Calculated properties

Within r2SCAN+rVV10, the reaction [C2H5S]* + Mo(CO)6 → [C2H5S]Mo(CO)5* + CO at a full inhibitor layer of ethanethiol (bound by EtSH → C2H5S* + ½ H2; 6.1 per nm²), less one molecule per cell, on clean (110) facet of W (1.48 nm² supercell) (remark: an unconfirmed saddle; other bonds change too) is found to have an atoms-in-molecules (AIM) charge of the reacting S atom at the transition state of -0.58 e, an atoms-in-molecules (AIM) charge of the reacting Mo atom at the transition state of 1.43 e and an atoms-in-molecules (AIM) charge of the reacting C atom at the transition state of 1.14 e.
Within LAK on r2SCAN geometries, an In atom (bonded to 5 O; to 6 O without the defect; 3.76 Å from the defect) at an O vacancy (charge +2; the missing O was bonded to 1 Ga and 2 Zn; nearest metals Zn at 2.4 Å, Ga at 2.5 Å, Zn at 2.7 Å, Zn at 3.0 Å and Zn at 3.4 Å) in amorphous phase of In-Ga-Zn-O with 5:1:3 cation stoichiometry (remark: such values missed their lab check, which had only other elements; a learned potential made the glass; includes a lasting rearrangement of the glass) is found to have a nuclear quadrupole interaction constant C_Q(¹¹⁵In) of 312 MHz.
the gas-phase reaction [Sc(nPr)3]2 → 2 Sc(nPr)3 was studied in PBE0-D3(BJ) (remark: not checked against measurements), where its reaction enthalpy for dissociation at 298 K equals 188.7 kJ/mol and its reaction entropy at 298 K and 1 bar equals 162 J/(mol K).
Within rev-vdW-DF2, Cp adsorbed on Si-terminated Mo3Si(110) is found to have a net Bader charge of the adsorbate of -0.52 e, a ΔΦ upon adsorption (1 adsorbate per 1.35 nm²) of -0.30 eV and a highest unscaled harmonic adsorbate frequency ω_max of 3141 cm^-1.
Al3Li (Pm-3m, No. 221) (0.2 atomic percent excess lithium) was studied in r2SCAN + dilute-defect thermodynamics (remark: this method missed its lab check on diffusion in compounds; a lower path may exist), where its effective activation energy for Li vacancy-mediated diffusion at 300 °C (formation + migration) equals 2.05 eV.
the dissociation of TiFCl2 into TiCl2 and F in the gas phase was studied in ωB97M-V//ωB97X-D3(BJ) (remark: not checked against measurements), where its bond dissociation energy (BDE) at 0 K equals 5.98 eV.
A Si atom (in C4H12NSi; bonded to N and 2 C, and to O of the surface) of the adsorbed product of the step O-H* + SiMe2(NMe2)2 → O-SiMe2(NMe2)* + HNMe2 on hydroxylated α-Al2O3(0001) termination with 15.3 μ-OH/nm² (coverage 0.73 × 10¹⁴ cm⁻²) was studied in HSE06 ΔSCF on r2SCAN+rVV10 geometries (remark: not checked against measurements; the product may have lower forms), where its XPS chemical shift of Si 2p3/2 relative to silicon bonded to 2 N and 2 C in gaseous BDMADMS equals -0.56 eV.
Within transition-state theory on r2SCAN+rVV10, the reaction MoO2Cl2 → MoO2Cl* + Cl* at a full inhibitor layer of acetylacetone (enol) (bound by Hacac → C5H7O2* + ½ H2; 2.7 per nm²) on bare Co(0001) (1.47 nm² cell, gas at 10 Pa) (remark: not checked against measurements; from a constrained structure, not a true saddle; the adsorbed precursor is ionized, so this holds only at about one per cell; the top may be a constrained point on the way into the layer; with estimated vibrations) is found to have a log10 of the prefactor of the reaction from the adsorbed state in s⁻¹ at 400 °C of 12.2 and a log10[k(400 °C)/s⁻¹] for the adsorbed precursor state reacting of 7.6.
Within r2SCAN+rVV10, pyridine adsorbed on bare TiN(111), ending in Ti (1.08 intact molecules per nm²) (remark: may include a change of the slab's magnetic state; the slab's magnetism is unchecked; the slab's magnetism is probably much exaggerated) is found to have an E_def,surf of 0.57 eV, an adsorbate strain energy (distortion/interaction analysis) of 7.34 eV, an adsorbate-surface interaction energy relative to the deformed fragments of -12.78 eV and a dispersion component of the adsorption energy from the nonlocal correlation functional of -0.64 eV.
Within HSE06 on r2SCAN geometries, a Ga atom (neighbours O at 1.83, 1.86 and 1.88 Å; nearest metal Ga at 3.12 Å; 1.86 Å from the defect) with the most spin in its sphere at an O vacancy (charge +1; the missing O was bonded to 3 Ga; nearest metals Ga at 1.9 Å, Ga at 2.1 Å, Ga at 2.4 Å, Ga at 2.8 Å and Zn at 3.1 Å) in amorphous gallium-zinc oxide (2:1 Ga:Zn) (remark: a learned potential made the glass; this form is never the stable one in HSE06) is found to have a spin-up minus spin-down s-electron count in the atomic PAW sphere of 0.097 electrons, a p contribution to the atom's net spin in its projector augmented-wave (PAW) sphere of 0.097 electrons and a nd↑ − nd↓ in the atom's PAW sphere of 0.012 electrons.
Within RPBE-D3//r2SCAN+rVV10, BCl3 on mono-F-terminated Si(100)-(2×1), both dimer atoms carrying one F each (coverage 0.85 per nm², reacted: split into BFCl2 (with F from the surface, unbound) and Cl (on Si), 1 B-Cl bond opened) (remark: not checked against measurements; other products may be lower) is found to have an adsorption energy of the reacted state relative to the gas-phase molecule (negative if exothermic) of -0.62 eV.
the gas-phase reaction BiMe2(iBu) → BiMe2 + iBu was studied in CCSD(T)//PBE0-D3(BJ) (remark: not checked against measurements), where its bond dissociation enthalpy at 298 K equals 210.0 kJ/mol.
Within r2SCAN, an O atom (bonded to 2 In, 1 Ga and 1 Zn; 3.15 Å from the defect) at interstitial H (charge -1; as a hydroxyl; nearest metals Zn at 2.5 Å, In at 2.7 Å, Ga at 2.8 Å, In at 2.8 Å and In at 3.0 Å) in amorphous phase of In-Ga-Zn-O with 1:3:2 cation stoichiometry (remark: not checked against measurements; a learned potential made the glass; metals trap two of the electrons, and in HSE06 such forms are almost never as stable as charge +1; includes a lasting rearrangement of the glass; without the cell's charged background, about 0.2 eV higher per unit of positive charge; with the core hole its sign may differ) is found to have an initial-state contribution to the O 1s binding energy shift from the average over O atoms in the defect-free film of 0.06 eV and an O 1s BE shift (initial state only, same atom, defective minus pristine) of -0.41 eV.
Mg on Hf's site in monoclinic HfO2 (P21/c) (net spin 2 μB at charge +2 and 1 μB at charge +1) was studied in HSE06 (remark: the same atoms are lower as another defect), where its mass-weighted displacement ΔQ between charge states +2 and +1 equals 3.23 amu^½ Å and its maximum atomic displacement between charge states +2 and +1 equals 0.14 angstrom.
Within HSE06 ΔSCF on r2SCAN geometries, an O atom (of a hydroxyl; neighbours Ga at 1.94 Å (which has 5 O), Ga at 1.97 Å (5 O); H at 0.968 Å; 0.97 Å from the defect) at interstitial H (charge +1; as a hydroxyl; nearest metals Ga at 2.4 Å, Ga at 2.5 Å, Ga at 3.0 Å, Ga at 3.3 Å and Ga at 3.4 Å) in amorphous-phase Ga2O3 (remark: a learned potential made the glass; without the cell's charged background, about 0.2 eV higher per unit of positive charge) is found to have a ΔBE(O 1s) relative to the O mean in the defect-free film of 1.76 eV.
Within optB88-vdW//rev-vdW-DF2, the reaction Mo(CH2CHCH2)Cp(CO)2* → Mo(CH2CHCH2)Cp(CO)* + CO* on Mo(321) (remark: the same calculation in rev-vdW-DF2 missed its lab check; the barrier may be far too high, as the path may not begin at the reactant's lowest pose) is found to have an activation barrier relative to the adsorbed reactant of 1.34 eV and an apparent activation energy relative to the gas-phase reactant of -3.84 eV.
Within LAK ΔSCF on r2SCAN geometries, an O atom (neighbours Ga at 1.87 Å (which has 4 O), Zn at 2.01 Å (4 O), Zn at 2.08 Å (4 O), In at 2.30 Å (6 O)) in amorphous InGaZnO4 generated with a cooling rate of 270 K/ps (defect-free quenched configuration #5) (remark: not checked against measurements; a learned potential made the glass) is found to have a ΔBE(O 1s) relative to the O mean in the defect-free film of 0.58 eV.
Within r2SCAN + T-matrix and Boltzmann transport, Ca on Zn's site in wurtzite ZnO (P63mc) (neutral, 1e20 defects/cm³) (remark: this method missed its lab check; the longest shear waves are probably too slow) is found to have a mean defect-induced phonon scattering rate at 0.5 THz of 0.10 ns⁻¹ and a mean defect-induced phonon scattering rate at 1 THz of 1.1 ns⁻¹.
CH3CHNCH3(ads) → CH3CNCH3(ads) + H(ads) on Al3Sc(111) with mixed Al/Sc termination was studied in harmonic transition-state theory on rev-vdW-DF2 (remark: this method missed its lab check on barriers), where its lg(k_fwd/s⁻¹) at 200 °C equals 8.9, its lg(k_fwd/s⁻¹) at 300 °C equals 9.6, its lg(k_fwd/s⁻¹) at 400 °C equals 10.1, its log10 of the backward rate constant in site⁻¹ s⁻¹ at 300 °C and unit coverages equals 8.1 and its log10 of the probability of reaction per surface impingement from the gas at 300 °C equals 0.0.
the reaction CoHCl2⁺(g, rearranged) → CoCl2(g) + H⁺(g) was studied in ωB97M-V//ωB97X-D3(BJ) (remark: not checked against measurements), where its ΔE of dissociation at 0 K equals 6.45 eV.
Within CCSD(T)//ωB97X-D3(BJ), the gas-phase dissociative ionization e⁻ + SnMe2I2 → SnMeI2⁺ + CH3 + 2 e⁻ (remark: not checked against measurements) is found to have a thermochemical threshold at 0 K of 10.04 eV.
A V_Hf center in hafnon (hafnium orthosilicate) (N↑ − N↓ equivalent to 1 μB at q = -3 and 0 μB at q = -4) was studied in r2SCAN (remark: one charge is never the lowest (negative U); less sure for a partly filled level; a real capture probably passes through an excited state; from an extrapolated curve; such barriers missed their lab check, and real ones can be far lower), where its classical barrier to hole trapping by the defect in charge state -4, from configuration-coordinate curves equals 0.37 eV.
Within HSE06, interstitial P in zinc-blende InP (F-43m) (charge 0, spin 1/2, about Cs symmetry, nucleus: In with 5 P at 2.53 to 2.93 Å, 2.93 Å from the atom with the most spin, mean of 2 alike) (remark: the isotropic part lacks core polarization) is found to have a smallest-magnitude principal value of the ¹¹⁵In hyperfine tensor of -26.0 MHz, a principal ¹¹⁵In hyperfine coupling constant of intermediate magnitude of -36.8 MHz and a principal ¹¹⁵In hyperfine coupling constant of largest magnitude of -49.2 MHz.
Within r2SCAN+rVV10, an inhibitor layer of pivalic acid (bound by tBuCOOH → C5H9O2* + ½ H2) on clean (111) facet of Cu (grafting density 0.7 molecules/nm², 1.48 nm² simulation cell) is found to have a Φ of 4.63 eV.
4H-SiC (P63mc) at a substitutional P doping level of 7.6×10²⁰/cm³ (1.56% of Si lattice sites) (periodically repeated neutral dopants, k site coordinated by 4 C, r2SCAN lattice constants of the pristine host, site symmetry 3m, no SOC) was studied in HSE06 on r2SCAN geometries (remark: not checked against measurements), where its theoretical bandgap of the undoped material equals 3.136 eV.
Within DD-r2SCAN, a Co_Al center in AlN (aluminum nitride) (minimum-energy configuration at every charge state) (remark: not checked against measurements) is found to have a lowest eigenvalue of the elastic dipole tensor in charge state 0 (positive for lattice expansion) of 2.1 eV, a median of the three elastic dipole tensor eigenvalues for the defect with charge 0 (positive when the crystal tends to expand) of 2.2 eV and a largest principal value of the elastic dipole tensor in charge state 0 (positive for lattice expansion) of 3.6 eV.
Within one-shot HSE06 on r2SCAN+rVV10 orbitals and geometries, an unsupported 6-cation-layer ZrO2 (100) slab cleaved from the antipolar Pbca phase (indexed with a = 10.1 Å, b = 5.3 Å, c = 5.1 Å, slab cell relaxed in plane, per-area values normalized to the as-cut area, no adsorbates) (remark: not checked against measurements; the k-mesh can miss a band edge) is found to have a χ (bulk CBM, two-surface average) of 3.05 eV.
Within B3LYP-D4/C-PCM, aqueous-phase Si–N bond breaking by HF in silicon nitride modeled by the Si(OH)3-NHSi(OH)3 cluster (3 additional explicit H₂O, etchant at 1 mol L⁻¹, associative reaction path) (remark: this method missed its lab check; ωB97M-V's Si-N barriers are far below those from measured etch rates) is found to have a ΔG at 25 °C from the lower to the upper of the two points defining the ωB97M-V barrier of 43.8 kJ/mol.
L10 NiZn was studied in LAK (remark: not checked against measurements), where its resistivity–mean free path product for transport along a, constant-λ approximation equals 14.2 ×10⁻¹⁶ Ω m², its ρλ along the c axis at constant λ equals 6.23 ×10⁻¹⁶ Ω m² and its direction-averaged ρ₀λ product (constant mean free path approximation) equals 9.95 ×10⁻¹⁶ Ω m².
the gas-phase ion-pair formation e⁻ + TeMe(SMe) → Te(SMe)⁻ + CH3⁺ + e⁻ was studied in PBE0-D3(BJ)//ωB97X-D3(BJ) (remark: not checked against measurements), where its thermochemical threshold at 0 K equals 10.24 eV.
Within r2SCAN+rVV10, polar orthorhombic (Pca21) Hf0.25Zr0.75O2 with Ce on 3.12% of the cation sites (stress-free, one quasi-random Zr24Hf7CeO64 cell) is found to have an effective coordination number of Ce of 6.7, a mean bond length of cerium atoms of 2.260 angstrom, an effective coordination number of Zr of 6.8, a mean bond length of zirconium atoms of 2.147 angstrom, an effective coordination number of Hf of 6.8 and a mean bond length of hafnium atoms of 2.135 angstrom.
Solute Co atoms in WSi2 (tungsten disilicide) (I4/mmm, No. 139) (rich limits from the elemental reference phases or the onset of spontaneous vacancy formation, neglecting secondary compound phases) was studied in optB86b-vdW on r2SCAN geometries (remark: the same calculation in r2SCAN missed its lab check; may not be converged with the cell's size; the lone guest isn't fully relaxed; this route is in doubt), where its equilibrium activation energy for diffusion by the W vacancy mechanism, relative to its most stable site (W-rich limit) equals 8.98 eV, its activation energy for Si-vacancy-mediated diffusion at equilibrium under W-rich conditions, referenced to the most stable site equals 1.86 eV, its activation energy for W-vacancy-mediated diffusion at equilibrium under Si-rich conditions, referenced to the most stable site equals 7.94 eV and its equilibrium activation energy for diffusion by the Si vacancy mechanism, relative to its most stable site (Si-rich limit) equals 3.58 eV.